Simulation summary

LAK ΔSCF on r²SCAN geometries run on melt-quenched amorphous InGaZnO₄ (quench rate 270 K/ps), Zn atom (with a share of the trapped electrons; neighbours O at 1.95, 1.97 and 2.01 Å; nearest metal Ga at 2.56 Å; 1.66 Å from the defect) at an O vacancy (charge 0; the missing O was bonded to 1 In, 1 Ga and 2 Zn; nearest metals Zn at 1.7 Å, Zn at 1.7 Å, Ga at 1.7 Å, In at 2.4 Å and In at 3.4 Å) (remark: not checked against measurements; a learned potential made the glass; includes a lasting rearrangement of the glass) finished: Zn 2p XPS binding energy shift vs. the mean over Zn atoms in the defect-free film = -0.43 eV